Simulation summary

## F-43m phase of InP with Al-for-In substitution at 6.25% of the In positions (doping level 1.2×10²¹ cm⁻³), periodically arranged neutral impurities, cell dimensions from r2SCAN+rVV10 for the undoped crystal, no spin-orbit interaction
HSE06 on r²SCAN geometries results
remark: not checked against measurements
doped-to-undoped conduction band velocity ratio at the filling level for one electron per dopant, corrected for supercell band folding: 0.98
conduction-band unfolding weight at the nominal Fermi energy for one electron per impurity: 97 %
Al character of the conduction band at the Fermi level corresponding to one electron per dopant: 1.8 %
replaced-atom character of the undoped conduction band at the energy corresponding to a filling of one electron per dopant: 3.5 %

## C_P-doped InAlP2 (P-4m2) at 1.56% site fraction, 3.4×10²⁰ C/cm³, ordered alloy, neutral dopants in a periodic supercell, undoped r2SCAN lattice parameters, without SOC
TASK on r²SCAN geometries results
remark: not checked against measurements
ratio of doped to pristine band group velocity at the Fermi level, with supercell folding corrected for: 0.98
Bloch character of the unfolded band at the Fermi energy: 97 %
site-projected band weight on C (Fermi surface): 1.9 %
pre-doping band weight on the replaced atom at E_F: 1.2 %